Computed values

monoclinic BaGeP$_2$ (C2/c) by r2SCAN+rVV10 => ΔH$_f$ -0.76 eV per atom
rhombohedral BaPt$_2$In (R$\bar{3}$m) by r2SCAN => ΔH$_f$ -0.79 eV per atom
V2NiPd9 (P4/mmm) by r2SCAN => ΔH$_f$ -0.19 eV per atom
tetragonal NbAu$_2$Zn (P4/mmm) by r2SCAN => ΔH$_f$ -0.19 eV per atom